DFT results

DD-PBE0 gives F on O's site in amorphous In-Ga-Zn oxide (In:Ga:Zn = 2:1:1) (remark: a learned potential made the glass; not checked against measurements; some sites trap no further electrons; some of its traps are shallow in r2SCAN, and may ionise in a larger cell) a site-to-site standard deviation of the +1/-1 thermodynamic transition level of 0.37 eV.
DD-PBE0 gives F on O's site in amorphous In-Ga-Zn oxide (In:Ga:Zn = 2:3:1) (remark: a learned potential made the glass; not checked against measurements; some of its traps are shallow in r2SCAN, and may ionise in a larger cell) a site-to-site standard deviation of the +1/-1 thermodynamic transition level of 0.41 eV.
DFT-r2SCAN gives a single N-for-O substitution in a low-density model of amorphous InGaZnO4 at 5.24 g/cm³ (remark: a learned potential made the glass; not checked against measurements, and a related check on crystals missed) a site-to-site standard deviation of the +1/-1 thermodynamic transition level of 0.22 eV and a width (standard deviation) of the distribution over sites of VBM-referenced (+1/-1) transition levels of 0.23 eV.
HISS predicts that H interstitial in amorphous In-Ga-O (In:Ga = 1:1) (remark: a learned potential made the glass; not checked against measurements; some of its traps are shallow in r2SCAN, and may ionise in a larger cell) has a site-to-site standard deviation of the +1/-1 thermodynamic transition level of 0.18 eV and a standard deviation among sites of the charge-state transition level (+1/-1), after any energetically downhill hop in either charge state of 0.18 eV.
DD-PBE0 gives a V_O+2H complex in a-InGaO (In:Ga = 3:1) (remark: a learned potential made the glass; not checked against measurements) a site-to-site standard deviation of the +2/0 thermodynamic transition level of 0.16 eV and a standard deviation among sites of the charge-state transition level (+2/0), after any energetically downhill hop in either charge state of 0.14 eV.
DFT-r2SCAN gives one H atom captured in an O vacancy in a-InSnZnO_x (In:Sn:Zn = 3:1:2) (remark: a learned potential made the glass; not checked against measurements; the RPA puts such levels lower in energy; some of its traps are shallow in r2SCAN, and may ionise in a larger cell) a site-to-site standard deviation of the +1/-1 thermodynamic transition level of 0.37 eV and a standard deviation among sites of the charge-state transition level (+1/-1), after any energetically downhill hop in either charge state of 0.33 eV.
HISS predicts that a-In-Ga-Zn-O (In:Ga:Zn = 3:1:2) containing an O_i defect (remark: a learned potential made the glass; not checked against measurements, and a related check on crystals missed) has a site-to-site standard deviation of the 0/-2 thermodynamic transition level of 0.20 eV and a width (standard deviation) of the distribution over sites of VBM-referenced (0/-2) transition levels of 0.20 eV.
DFT-r2SCAN predicts that N occupying the oxygen site in amorphous 3:2:1 In-Ga-Zn oxide (remark: a learned potential made the glass; not checked against measurements, and a related check on crystals missed; a single hole may be bound too weakly) has a site-to-site standard deviation of the +1/0 thermodynamic transition level of 0.35 eV, a site-to-site standard deviation of the 0/-1 thermodynamic transition level of 0.31 eV, a width (standard deviation) of the distribution over sites of VBM-referenced (+1/0) transition levels of 0.33 eV and a width (standard deviation) of the distribution over sites of VBM-referenced (0/-1) transition levels of 0.31 eV.
DFT-HSE06 gives F-doped amorphous In-Zn-O (one F_O, In:Zn = 1:2) (remark: a learned potential made the glass; not checked against measurements; some sites trap no further electrons; some of its traps are shallow in r2SCAN, and may ionise in a larger cell) a site-to-site standard deviation of the +1/-1 thermodynamic transition level of 0.41 eV.
HISS gives interstitial H in amorphous In-Ga-Zn oxide (In:Ga:Zn = 3:1:1) (remark: a learned potential made the glass; not checked against measurements; some of its traps are shallow in r2SCAN, and may ionise in a larger cell) a site-to-site standard deviation of the +1/-1 thermodynamic transition level of 0.22 eV and a standard deviation among sites of the charge-state transition level (+1/-1), after any energetically downhill hop in either charge state of 0.22 eV.
DD-PBE0 gives the Cl_O defect in amorphous Ga2O3 (remark: a learned potential made the glass; not checked against measurements) a site-to-site standard deviation of the +1/-1 thermodynamic transition level of 0.18 eV.
DFT-HSE06 gives a-In-Ga-Zn-O (In:Ga:Zn = 4:1:1) containing an H_i defect (remark: a learned potential made the glass; not checked against measurements; the RPA puts such levels lower in energy) a standard deviation σ of the site-resolved (+1/-1) charge-state transition levels (hydride centers only at charge -1) of 0.14 eV.
HISS gives oxygen vacancy in amorphous In–Ga–Zn–O (In:Ga:Zn = 1:4:1) (remark: a learned potential made the glass; not checked against measurements; some of its traps are shallow in r2SCAN, and may ionise in a larger cell) a site-to-site standard deviation of the +2/0 thermodynamic transition level of 0.42 eV, a standard deviation among sites of the charge-state transition level (+2/0), after any energetically downhill hop in either charge state of 0.42 eV and a σ of ε(+2/0) over sites, both charges on the same site of 0.40 eV.